Within DFT (r2SCAN), a neutral vanadium-on-titanium antisite defect in VTiHf3N5 in R3m, No. 160 (40 atoms per supercell) is found to have a mean outward displacement of first-shell atoms from the defect site of 0.006 Å and a maximum change in position of a host atom of 0.160 Å.

Within DFT (r2SCAN), a neutral cadmium vacancy defect in Cd2CaCs2S4 in C2/m, No. 12 (36 atoms per supercell) is found to have a mean outward displacement of first-shell atoms from the defect site of 0.070 Å and a maximum change in position of a host atom of 0.265 Å.

Within DFT (r2SCAN), a neutral nitrogen-on-arsenic antisite defect (site 2 of 3) in Ga8NAs7 in R3, No. 146 (32 atoms per supercell) is found to have a mean outward displacement of first-shell atoms from the defect site of -0.370 Å and a maximum change in position of a host atom of 0.428 Å.

A neutral nitrogen vacancy defect (site 2 of 3) in Ti7ZrN8 in Cmmm, No. 65 (32 atoms per supercell) was studied in DFT (r2SCAN), where its mean outward displacement of first-shell atoms from the defect site equals 0.067 Å and its maximum change in position of a host atom equals 0.098 Å.

Within r2SCAN+D3(BJ), a neutral copper vacancy defect in Cu2LaSb2S2O4 in I4/mmm, No. 139 (44 atoms per supercell) is found to have a mean outward displacement of first-shell atoms from the defect site of 0.061 Å and a maximum change in position of a host atom of 0.154 Å.

Within DFT (r2SCAN), a neutral Sr-on-Pd antisite in SrHfPd2 in P4/mmm (32-atom cell) is found to have a mean outward displacement of first-shell atoms from the defect site of 0.059 Å and a maximum change in position of a host atom of 0.281 Å.

Within DFT (r2SCAN), a neutral oxygen vacancy defect (site 3 of 3) in ZnSrB2O5 in C2, No. 5 (27 atoms per supercell) is found to have a mean outward displacement of first-shell atoms from the defect site of -0.301 Å and a maximum change in position of a host atom of 0.691 Å.

Within DFT (r2SCAN), a neutral arsenic vacancy defect (site 1 of 5) in Ga8P3As5 in R3m, No. 160 (48 atoms per supercell) is found to have a mean outward displacement of first-shell atoms from the defect site of -0.251 Å and a maximum change in position of a host atom of 0.346 Å.

Within DFT (r2SCAN), a neutral nitrogen vacancy defect (site 3 of 3) in In4N3P in P3m1, No. 156 (32 atoms per supercell) is found to have a mean outward displacement of first-shell atoms from the defect site of -0.053 Å and a maximum change in position of a host atom of 0.197 Å.

A neutral copper vacancy defect in Cu3KRb2As2 in R-3m, No. 166 (32 atoms per supercell) was studied in DFT (r2SCAN), where its mean outward displacement of first-shell atoms from the defect site equals 0.016 Å and its maximum change in position of a host atom equals 0.323 Å.

Within r2SCAN+D3(BJ), a neutral bismuth vacancy defect (site 1 of 2) in BiTe2 in C2/m, No. 12 (36 atoms per supercell) is found to have a mean outward displacement of first-shell atoms from the defect site of 0.015 Å and a maximum change in position of a host atom of 0.546 Å.

A neutral oxygen vacancy defect (6-fold site) in AlMg6O8 in Fm-3m, No. 225 (60 atoms per supercell) was studied in DFT (r2SCAN), where its mean outward displacement of first-shell atoms from the defect site equals 0.151 Å and its maximum change in position of a host atom equals 0.151 Å.

A neutral phosphorus-on-gallium antisite defect (site 4 of 6) in Ga6InP3As4 in R3m, No. 160 (42 atoms per supercell) was studied in DFT (r2SCAN), where its mean outward displacement of first-shell atoms from the defect site equals 0.066 Å and its maximum change in position of a host atom equals 0.111 Å.

A neutral silver-on-aluminum antisite defect (site 4 of 4) in Al5Ga2Ag in C2/m, No. 12 (32 atoms per supercell) was studied in DFT (r2SCAN), where its mean outward displacement of first-shell atoms from the defect site equals 0.009 Å and its maximum change in position of a host atom equals 0.045 Å.

Within DFT (r2SCAN), a neutral indium vacancy defect (10-fold site) in In6SrBa4 in P-6m2, No. 187 (33 atoms per supercell) is found to have a mean outward displacement of first-shell atoms from the defect site of -0.004 Å and a maximum change in position of a host atom of 0.152 Å.

Within DFT (r2SCAN), a neutral Ga vacancy (site 3 of 4) in Ga4Al2N5P in Cm (36-atom cell) is found to have a mean outward displacement of first-shell atoms from the defect site of 0.040 Å and a maximum change in position of a host atom of 0.630 Å.